DFT results

Q: What does r2SCAN give for Pb6S2Se3Te (C2/m)?
A: The formation enthalpy is -0.64 eV/atom.

Task: estimate the HSE06 result for Cd5S2SeTe2 (No. 8).
Answer: calculated minimum direct band gap 1.305 eV

Q: What does HISS give for CaScNi2Al4 (Amm2)?
A: The DOS near E_F (about ±0.2 eV) is 0.369 states/eV per atom.

Q: What does PET-OMat-S (machine-learned potential) give for InSc3Ga2N6 (No. 1)?
A: The mean atomic volume is 13.9 Å³ per atom.